Simulation summary

r²SCAN run on tetragonal PtIn2 intermetallic (I4/mcm, No. 140), keeping the PtTl2 lattice (remark: doubtful) finished: mean density of states in a window of roughly ±0.2 eV centred on E_F = 0.344 states/eV per atom
GGA-PBE run on cubic SiSn (Pm-3m, No. 221) finished: mean density of states in a window of roughly ±0.2 eV centred on E_F = 0.552 states/eV per atom, Fermi-surface average of v_F = 13.15 10⁵ m/s, ΔE relative to R3m = 273.2 meV/atom
r²SCAN run on tetragonal barium zirconium tin oxide Ba6ZrSnO2 (P4/mmm, No. 123), +2% uniaxial deformation along [001] finished: mean density of states in a window of roughly ±0.2 eV centred on E_F = 1.140 states/eV per atom
WC run on orthorhombic molybdenum vanadium carbide MoVC2 (Pmma, No. 51) finished: mean density of states in a window of roughly ±0.2 eV centred on E_F = 0.624 states/eV per atom
PBE+rVV10L run on vanadium tin selenide VSnSe4, two-dimensional structure finished: mean density of states in a window of roughly ±0.2 eV centred on E_F = 0.496 states/eV per atom, degree of spin polarisation around E_F = 65.99 %, largest single-site spin moment (m_max) = 1.071 Bohr magnetons
AM05 run on C11b WSi2, -1.2% uniaxial deformation along [110] finished: mean density of states in a window of roughly ±0.2 eV centred on E_F = 0.086 states/eV per atom
GGA-PBEsol run on orthorhombic Ru3Co2NiCu2 intermetallic (C222, No. 21) finished: mean density of states in a window of roughly ±0.2 eV centred on E_F = 1.368 states/eV per atom, degree of spin polarisation around E_F = -16.37 %, largest single-site spin moment (m_max) = 0.984 Bohr magnetons
PW91 run on hexagonal Ru2Ga3 intermetallic (P6_3/mmc, No. 194) finished: mean density of states in a window of roughly ±0.2 eV centred on E_F = 0.484 states/eV per atom